Within revTPSS, VWRhPt (Pmmm) is found to have a volume of 14.1 Å³ per atom. Within PBEsol, AlB3N4 (P-4m2) (remark: without LO-TO splitting) is found to have a top optical phonon of 1161 cm⁻¹. SrLa2O2F4 (I4/mmm) was studied in BLYP, where its hole mass (harmonic mean over directions) equals 5.615 m_e. BaMnGa2Ge (P4/mmm) (+2.4% biaxial strain in the (100) plane) was studied in WC, where its density of states within about 0.2 eV of the Fermi level equals 0.450 states/eV per atom, its energy relative to the unstrained cell equals 15.41 meV/atom and its mean in-plane stress, positive in tension equals 4.644 GPa. KCdSbI5Br (P1) was studied in HISS, where its volume equals 43.3 Å³ per atom. Within HSE06, La3CuSnSe7 (P63) (-4.5% uniaxial strain along [11-20], other dimensions held) is found to have a computed smallest direct gap of 2.192 eV. Within LDA, Rh3Ag2Sb (P-3m1) (+1.2% biaxial strain in the (0001) plane) is found to have a density of states within about 0.2 eV of the Fermi level of 0.940 states/eV per atom. Within GFN1-xTB (tight binding), SnSi9 (I-4) is found to have a lowest optical phonon at the zone centre (negative if imaginary) of 98.92 cm⁻¹. V4AuSnC2 (P-6m2) was studied in PET-OMAD-S (machine-learned potential), where its lowest optical phonon at the zone centre (negative if imaginary) equals 68.26 cm⁻¹. Within PBEsol, Mn2GaSi (P4/mmm) (on the lattice of Mn2AlSi) is found to have a mean distance to the nearest neighbour of 2.437 Å and a mean distance from the Ga site to its 14 nearest neighbours of 2.663 Å. Within MS2, In2Ga2N3As (Pmm2) (+2.4% biaxial strain in the (010) plane) is found to have a density of states within about 0.2 eV of the Fermi level of 0.106 states/eV per atom. Within PBEsol, Ca2MoO5 (C2) is found to have an elastic Debye temperature of 395.3 K.